* all-amorphous HfO2-on-In3GaZn2O8 stack, interstitial Ag (charge +1; 0.5 Å into the amorphous In3GaZn2O8 from the interface; nearest its centre are Ag at 0.0 Å, O at 2.2 Å and O at 2.2 Å) in a stack: PBEsol on HSE06 geometries (remark: atoms' shifts narrowly missed their lab check; one small model of the interface; includes a wider rearrangement of the stack; atoms move off their sites) initial-state O 1s binding-energy shift caused by the defect (one atom 2.2 Å from the defect's centre, the lower in value of 2 sorts there) -0.03 eV, initial-state O 1s binding-energy shift caused by the defect (one atom 2.2 Å from the defect's centre, the higher in value of 2 sorts there) 0.24 eV, initial-state O 1s binding-energy shift caused by the defect (one atom 2.3 Å from the defect's centre) 0.43 eV, initial-state O 1s binding-energy shift caused by the defect (one atom 2.6 Å from the defect's centre) 0.33 eV, initial-state Zn 2p binding-energy shift caused by the defect (one atom 2.6 Å from the defect's centre) 0.67 eV, initial-state O 1s binding-energy shift caused by the defect (one atom 2.7 Å from the defect's centre) 0.06 eV
* all-amorphous HfO2-on-SiO2 stack, interstitial H (charge +1; 2.3 Å into the amorphous SiO2 from the interface; nearest its centre are H at 0.0 Å, O at 1.0 Å and Si at 2.3 Å) in a stack: PBEsol on HSE06 geometries (remark: atoms' shifts narrowly missed their lab check; one small model of the interface; includes a wider rearrangement of the stack; atoms move off their sites) initial-state O 1s binding-energy shift caused by the defect (one atom 1.0 Å from the defect's centre) 0.76 eV, initial-state Si 2p binding-energy shift caused by the defect (one atom 2.3 Å from the defect's centre) 0.41 eV, initial-state O 1s binding-energy shift caused by the defect (one atom 2.3 Å from the defect's centre) 0.30 eV, initial-state O 1s binding-energy shift caused by the defect (one atom 2.6 Å from the defect's centre) 0.41 eV, initial-state O 1s binding-energy shift caused by the defect (one atom 2.7 Å from the defect's centre) 0.55 eV, initial-state Hf 4f binding-energy shift caused by the defect (one atom 2.8 Å from the defect's centre) 0.19 eV